Calculated properties

We ran PBEsol ΔSCF on r2SCAN+rVV10 geometries on a C atom (in a molecule with no bond to the surface; bonded to 2 H and 2 C) of intact adsorbed Si(nPr)Cl3 on bare Cu(111) slab (adsorbed at an areal density of 1.14/nm²) (remark: not checked against measurements; at best metastable, as a reacted form is lower) and found that its core-level C 1s binding-energy shift (relative to C bonded to 2 H and 2 C in gaseous Si(nPr)Cl3, after adding the adsorbate-free surface's work function) is -1.20 eV.

When a C atom (bonded to 3 H and N; C-N 1.44 Å; one of 7 alike) of intact adsorbed Sn(NMe2)4 on clean monoclinic HfO2(-111) slab (adsorbed at an areal density of 0.76/nm²) is calculated with r2SCAN ΔSCF on r2SCAN+rVV10 geometries (remark: not checked against measurements), the shift in C 1s binding energy from that of C bonded to 3 H and N in tetrakis(dimethylamido)tin(IV) vapour is -0.79 eV, the C 1s core-level shift in the initial-state approximation, referenced to C bonded to 3 H and N in gaseous tetrakis(dimethylamino)tin is 0.35 eV and the screening part of the carbon 1s chemical shift, ref. C bound to 3 H and N in gaseous TDMASn is -1.14 eV.